Calculated properties

RbMgAsI₆ (space group P312, trigonal) by r²SCAN+rVV10 shifted to the HSE06 gap => n⊥c (λ = 589 nm) 2.50, index of refraction along c at a wavelength of 589 nm 2.38
Sr₂InRhO₆ (space group P2₁/c, monoclinic) by r²SCAN shifted to the HSE06 gap => refractive index at 589 nm for light polarized at 51° to a 2.41, refractive index (589 nm, 38° from c) 2.63, index of refraction at 42° to the b-axis for a wavelength of 589 nm 3.08